DFT results

## Al16Ni3Y4 (P4/mmm)
r2SCAN results
mean Bader basin volume (Y): 15.5 Å³
mean Bader basin volume (Ni): 27.2 Å³
mean Bader basin volume (Al): 16.1 Å³

## ZnHf2Si (P21/m)
r2SCAN results
mean Bader basin volume (Hf): 15.5 Å³
mean Bader basin volume (Zn): 18.4 Å³
mean Bader basin volume (Si): 21.2 Å³

## C9H6O8Pb2 (P-1)
r2SCAN+rVV10 results
mean Bader basin volume (Pb): 23.4 Å³
mean Bader basin volume (H): 3.7 Å³
mean Bader basin volume (C): 8.1 Å³
mean Bader basin volume (O): 15.4 Å³

## CrThO10I2 (P212121)
r2SCAN results
mean Bader basin volume (Cr): 7.2 Å³
mean Bader basin volume (Th): 16.8 Å³
mean Bader basin volume (I): 16.7 Å³
mean Bader basin volume (O): 15.3 Å³